Task: estimate the r2SCAN shifted to the HSE06 gap result for rocksalt neodymium mononitride (remark: 4f levels left out).
Answer: long-wavelength limit of the optical refractive index n∞ 3.75, high-frequency dielectric constant 14.0, refractive index at a wavelength of 589 nm 2.68, direct-transition absorption onset at α = 1 × 10⁴ cm⁻¹ 0.71 eV, calculated onset energy in excess of the band gap Eg 0.13 eV and direct-transition absorption onset at α = 10 × 10⁴ cm⁻¹ 0.78 eV

Task: estimate the r2SCAN shifted to the HSE06 gap result for PuZnO4 (space group Pnc2).
Answer: long-wavelength limit of the optical refractive index n∞ 2.32, high-frequency dielectric constant 5.38, refractive index at a wavelength of 589 nm 2.50, birefringence Δn at long wavelengths 0.029, optical anisotropy Δn (589 nm) 0.104 and direct-transition absorption onset at α = 1 × 10⁴ cm⁻¹ 2.66 eV

Task: estimate the r2SCAN+rVV10 shifted to the HSE06 gap result for tin hypothiodiphosphate (Sn2P2S6) (space group R-3).
Answer: long-wavelength limit of the optical refractive index n∞ 2.82, high-frequency dielectric constant 7.94, refractive index at a wavelength of 589 nm 3.17, birefringence Δn at long wavelengths 0.442, optical anisotropy Δn (589 nm) 0.623 and direct-transition absorption onset at α = 1 × 10⁴ cm⁻¹ 2.51 eV
Measurements on Sn2P2S6 (Pc) find a refractive index of 2.8 (single crystal, at 1313 nm).

Task: estimate the r2SCAN+rVV10 shifted to the HSE06 gap result for RbCmS2 (space group P63/mmc).
Answer: long-wavelength limit of the optical refractive index n∞ 2.22, high-frequency dielectric constant 4.94, refractive index at a wavelength of 589 nm 2.34, birefringence Δn at long wavelengths 0.133, optical anisotropy Δn (589 nm) 0.181 and νd 13

Q: What does r2SCAN+U shifted to the HSE06 gap give for Cu2Mn3CrP6O24 (space group P1)?
A: The long-wavelength limit of the optical refractive index n∞ is 1.99, the high-frequency dielectric constant is 3.96, the refractive index at a wavelength of 589 nm is 2.30, the birefringence Δn at long wavelengths is 0.097, the optical anisotropy Δn (589 nm) is 0.294 and the direct-transition absorption onset at α = 1 × 10⁴ cm⁻¹ is 2.17 eV.

Q: What does r2SCAN+rVV10 shifted to the HSE06 gap give for TiTlLi3S4 (space group P-43m)?
A: The long-wavelength limit of the optical refractive index n∞ is 2.15, the high-frequency dielectric constant is 4.60, the refractive index at a wavelength of 589 nm is 2.27, the νd is 12, the direct-transition absorption onset at α = 1 × 10⁴ cm⁻¹ is 3.60 eV and the calculated onset energy in excess of the band gap Eg is 0.00 eV.

Task: estimate the r2SCAN shifted to the HSE06 gap+SOC result for cubic MgPb2TeO6.
Answer: long-wavelength limit of the optical refractive index n∞ 2.27, high-frequency dielectric constant 5.14, refractive index at a wavelength of 589 nm 2.35, νd 21, direct-transition absorption onset at α = 1 × 10⁴ cm⁻¹ 3.96 eV and calculated onset energy in excess of the band gap Eg 0.00 eV

Q: What does r2SCAN shifted to the HSE06 gap give for NpSr5N5 (space group C2)?
A: The long-wavelength limit of the optical refractive index n∞ is 2.67, the high-frequency dielectric constant is 7.11, the refractive index at a wavelength of 589 nm is 2.88, the birefringence Δn at long wavelengths is 0.097, the optical anisotropy Δn (589 nm) is 0.903 and the direct-transition absorption onset at α = 1 × 10⁴ cm⁻¹ is 1.56 eV.